Q: What does ωB97M-V/SMD//B3LYP-D4 give for HF-induced Ge–H bond rupture in Ge(OH)<sub>3</sub>-H in aqueous media (3 additional explicit water molecules, 1 M etchant, associative mechanism) (remark: this method missed its lab check)?
A: The ΔE<sub>el</sub>(separated reactants → reactant complex) is -38.1 kJ/mol, the electronic energy of TS1 (Ge–F bond formation and 2 H transfers) relative to the separated reactants is -14.3 kJ/mol, the electronic energy ΔE of the addition intermediate referenced to the free reactants is -25.0 kJ/mol, the electronic energy change from the separated reactants to the second transition state, in which the Ge–H bond is cleaved and H is transferred is 66.9 kJ/mol and the ΔE<sub>elec</sub> of the product complex vs. separated reactants is -44.9 kJ/mol.

Task: estimate the ωB97M-V/SMD//B3LYP-D4 result for HF-mediated Ge–Si bond scission in the SiGe model cluster Ge(SiH<sub>3</sub>)<sub>2</sub>F-SiH<sub>3</sub> in water (3 additional explicit water molecules, 1 M etchant, associative mechanism) (remark: this method missed its lab check).
Answer: ΔE<sub>el</sub>(separated reactants → reactant complex) -32.6 kJ/mol, relative electronic energy of TS1 (Ge–F formation and H transfer, separated reactants set to zero) -19.6 kJ/mol, electronic energy ΔE of the addition intermediate referenced to the free reactants -20.5 kJ/mol, electronic energy of TS2 (Ge-Si bond cleavage and H transfer) relative to the separated reactants 111.9 kJ/mol and ΔE<sub>elec</sub> of the product complex vs. separated reactants -50.8 kJ/mol

Q: What does ωB97M-V/SMD//B3LYP-D4 give for Si-O hydrolysis aided by H<sub>2</sub>PO<sub>4</sub>⁻ (aqueous, SiO<sub>2</sub> modeled as the cluster Si(OH)<sub>2</sub>F-OSiH<sub>3</sub>) (3 additional explicit water molecules, 1 M etchant, associative mechanism) (remark: this method missed its lab check)?
A: The ΔE<sub>el</sub>(separated reactants → reactant complex) is -60.9 kJ/mol, the ΔE<sub>elec</sub> of TS1 (Si-O formation) vs. separated reactants is -27.4 kJ/mol, the first-intermediate (adduct) electronic energy relative to the free reactants is -37.5 kJ/mol, the electronic energy of TS2 (H transfer) relative to the separated reactants is -29.5 kJ/mol, the electronic energy of the adduct intermediate IM2 with respect to the separated reactants is -34.2 kJ/mol and the E<sub>elec</sub> of the Si–O cleavage/H-transfer transition state TS3 relative to the sum of the isolated reactant energies is -18.9 kJ/mol.

Task: estimate the ωB97M-V/SMD//B3LYP-D4 result for the hydrolytic ring opening of the silicon nitride model cluster Si(OH)<sub>2</sub>NH(SiH<sub>2</sub>NH) at the Si–N bond of Si(OH)<sub>2</sub>-NH with H<sub>3</sub>PO<sub>4</sub> assistance in aqueous solution (3 additional explicit water molecules, 1 M etchant, associative mechanism) (remark: this method missed its lab check).
Answer: ΔE<sub>el</sub>(separated reactants → reactant complex) -67.6 kJ/mol, ΔE<sub>elec</sub> of TS1 (Si-O formation) vs. separated reactants -49.1 kJ/mol, first-intermediate (adduct) electronic energy relative to the free reactants -102.1 kJ/mol, electronic energy of the adduct intermediate IM2 with respect to the separated reactants -101.5 kJ/mol, TS2 electronic energy referenced to the free reactants (Si-N bond-breaking step involving 2 H transfers) -93.4 kJ/mol and ΔE<sub>elec</sub> of the product complex vs. separated reactants -175.4 kJ/mol